DFT results

half-Heusler BiNiMg was studied in LDA, where its average DOS within approximately ±0.2 eV of the Fermi level equals 0.462 states/eV per atom and its Fermi-surface average of vF equals 7.033 10⁵ m/s. Within r²SCAN, Al2CuNi (P4/mmm, No. 123) is found to have a direction-averaged ρλ of 10.89 10⁻¹⁶ Ω m², a (ρλ)_ab of 10.17 10⁻¹⁶ Ω m², a c-axis resistivity–mean free path product of 12.68 10⁻¹⁶ Ω m², a ν (Hill average) of 0.291, a longitudinal wave velocity of the polycrystalline aggregate of 6.562 km/s and a polycrystalline shear wave velocity of 3.561 km/s. HgMgS2 (P-4m2, No. 115) (under biaxial strain of -2% in the (001) plane) was studied in HSE06, where its computed Eg (direct) equals 2.095 eV. Within PBEsol, GeSi3 (P3m1, No. 156) (under biaxial strain of -0.8% in the (0001) plane) (remark: doubtful: the gap is so narrow that the bands may be inverted) is found to have an effective mass of electrons of 0.27 m0. Within PBE, L11 CuPt (R-3m, No. 166) (under biaxial strain of +3% in the (0001) plane) (remark: without LO-TO splitting) is found to have a highest Γ-point phonon frequency of 239 cm-1. Sr4Te3Se (Pm-3m, No. 221) was studied in PBEsol, where its atomic volume equals 35 Å3/atom. 2H-germanium carbide ((0001)-plane biaxial strain: +2%, cell clamped out of plane) was studied in GFN1-xTB (tight binding), where its computed bandgap equals 2.6 eV. Within PBEsol, kotulskite (palladium monotelluride) ((0001)-plane biaxial strain: +1.5%, cell clamped out of plane) is found to have a nearest-neighbor distance averaged over all atoms of 2.810 Å, a shortest bond length from Te to its first coordination sphere of 2.812 Å and a maximum first-shell bond length around tellurium of 2.812 Å. NbTi3N4 (Pm-3m, No. 221) was studied in LDA, where its average DOS within approximately ±0.2 eV of the Fermi level equals 0.422 states/eV per atom. shandite-type Sn2Rh3S2 was studied in SevenNet-l3i5 (machine-learned potential), where its atomic volume equals 18 Å3/atom. Within PBEsol, shandite-type Sn2Ni3S2 (uniaxial strain ε = +2.4% along [0001]) is found to have an average strain perpendicular to the loading direction of -0.765 %. Within PBE, Al2PN (P-4m2, No. 115) is found to have a VRH shear modulus G of 61.41 GPa, a Young's modulus (Voigt–Reuss–Hill average) of 157.1 GPa, an elastic modulus C11 of 193.7 GPa, an elastic modulus C12 of 71.63 GPa, an elastic modulus C13 of 94.84 GPa and an elastic modulus C33 of 157.9 GPa.